When the (110) Ba₅Ga surface [P4/mmm] (film 8.8 angstroms in thickness) is calculated with rVV10, the surface energy is 0.44 J/m².
When the (100) Sr₂Ca₂Bi₂S surface [I4/mmm] (film 10.3 angstroms in thickness) is calculated with GGA-PBEsol, the surface energy is 0.55 J/m².
We ran GGA-PBEsol on the (010) Sr₂SbSnP surface [P2₁/m] (film 13.2 angstroms in thickness) and found that its surface energy is 0.63 J/m².
We ran r²SCAN on the (112̄0) Pb₃Sn₂Se₂Te₃ surface [R3m] (film 8.8 angstroms in thickness) and found that its surface energy is 0.24 J/m².
We ran PBEsol+D3 on the (001) AgCuO₂ surface [P2₁/c] (film 7.2 angstroms in thickness) (remark: doubtful: it includes the strain energy of another functional's geometry) and found that its surface energy is 1.41 J/m².
When the (100) YPt₂GaGe surface [P4/nmm] (film 8.3 angstroms in thickness) is calculated with BEEF-vdW (remark: doubtful: it includes the strain energy of another functional's geometry), the surface energy is 1.08 J/m².
When the (112̄0) TaCrGaC surface [P3̄m1] (film 4.5 angstroms in thickness) is calculated with r²SCAN (remark: doubtful: the cells may be in different spin or electronic states, so their differences needn't come from the stated change), the surface energy is 2.42 J/m².
When the (311) face of Pd₂Si (dipalladium silicide) [Fm3̄m] (film 11.9 angstroms in thickness) is calculated with vdW-DF3-opt2 (remark: doubtful: it includes the strain energy of another functional's geometry), the surface energy is 1.69 J/m².
When the (101̄0) Y₆AlTe₂ surface [P6̄2m] (film 14.2 angstroms in thickness) is calculated with GGA-PBEsol, the surface energy is 0.80 J/m².
When the (100) SrPdRuGe₂ surface [I4̄m2] (film 4.2 angstroms in thickness) is calculated with LDA (VWN) (remark: doubtful: it includes the strain energy of another functional's geometry), the surface energy is 1.48 J/m².
When the (100) face of Ca₂CuO₃ (dicalcium cuprate) [Immm] (film 6.5 angstroms in thickness) is calculated with r²SCAN, the surface energy is 1.49 J/m².
When the (100) CaRuCoSi₂ surface [I4̄m2] (film 10.0 angstroms in thickness) is calculated with HSEsol (remark: doubtful: it includes the strain energy of another functional's geometry), the surface energy is 2.19 J/m².
We ran PET-MAD-S 1.6 (machine-learned potential) on the (110) TiPtAu surface [I4mm] (film 11.8 angstroms in thickness) and found that its surface energy is 1.48 J/m².
When the (100) MoPd₃ surface [I4/mmm] (film 7.7 angstroms in thickness) is calculated with rev-vdW-DF2 (remark: doubtful: it includes the strain energy of another functional's geometry), the surface energy is 2.37 J/m².
We ran SevenNet-l3i5 (machine-learned potential) on the (010) surface of GaAl4P2Sb3 [Cm] (8.3 Å film) and found that its surface energy is 0.56 J/m².
We ran MACE-MPA-0 (machine-learned potential) on the (100) surface of CrRh3 [I4/mmm] (3.7 Å film) and found that its surface energy is 2.18 J/m².
We ran r²SCAN on the (110) surface of Mg2Pd2In3 [C2/m] (7.8 Å film) (remark: doubtful: the cells may differ in a second way, such as a distortion that only some of them made, so their differences needn't come from the stated change) and found that its surface energy is 0.80 J/m².
When the (110) Pt₄Pd₅Zn₄ surface [I4/m] (film 20.5 angstroms in thickness) is calculated with PET-OMat-S (machine-learned potential), the surface energy is 1.56 J/m².
When the (11-20) surface of HfPd4Al3 [R-3m] (11.0 Å film) is calculated with vdW-DF2 (remark: doubtful: it includes the strain energy of another functional's geometry), the surface energy is 0.84 J/m².
When the (101̄0) Ta₂NbC₃ surface [P3̄m1] (film 5.4 angstroms in thickness) is calculated with MS1 (remark: doubtful: it includes the strain energy of another functional's geometry), the surface energy is 3.20 J/m².
When the (101) CaNi₂Cu₄ surface [I4/mmm] (film 3.8 angstroms in thickness) is calculated with r2SCAN+rVV10, the surface energy is 1.98 J/m².
We ran LDA on the (100) MgCd₂O₃ surface [Cmc2₁] (film 15.8 angstroms in thickness) (remark: doubtful: it includes the strain energy of another functional's geometry) and found that its surface energy is 1.10 J/m².
When the (010) KCNSe surface [P2₁/c] (film 11.2 angstroms in thickness) is calculated with GGA-PBEsol, the surface energy is 0.12 J/m².
When the (11-20) surface of Ac2S2Te [P-3m1] (4.8 Å film) is calculated with HISS (remark: doubtful: it includes the strain energy of another functional's geometry), the surface energy is 0.61 J/m².
When the (001) Ti₂NbCo₃ surface [Imma] (film 17.6 angstroms in thickness) is calculated with HSE (remark: doubtful: it includes the strain energy of another functional's geometry), the surface energy is 2.67 J/m².
When the (101̄0) Sc₆Sn₂Si surface [P6̄2m] (film 13.3 angstroms in thickness) is calculated with LDA (remark: doubtful: it includes the strain energy of another functional's geometry), the surface energy is 1.47 J/m².
We ran HSE on the (101) Sc₃ZnAl₂ surface [P4/mmm] (film 12.5 angstroms in thickness) (remark: doubtful: it includes the strain energy of another functional's geometry) and found that its surface energy is 1.62 J/m².
When the (101) Ag₃Cu₂ surface [P4/nmm] (film 11.2 angstroms in thickness) is calculated with GGA-PBEsol, the surface energy is 1.35 J/m².
When the (110) ScTiIrNi surface [F4̄3m] (film 6.6 angstroms in thickness) is calculated with r²SCAN, the surface energy is 1.63 J/m².
When the (010) surface of Mg8Ag2In [Imm2] (21.3 Å film) is calculated with MACE-MPA-0 (machine-learned potential), the surface energy is 0.67 J/m².
We ran MACE-MPA-0 (machine-learned potential) on the (001) TiNiAl₂ surface [Cmcm] (film 6.2 angstroms in thickness) and found that its surface energy is 1.90 J/m².
When the (110) CrMnIrSi surface [F4̄3m] (film 4.1 angstroms in thickness) is calculated with vdW-DF-cx (remark: doubtful: it includes the strain energy of another functional's geometry), the surface energy is 2.99 J/m².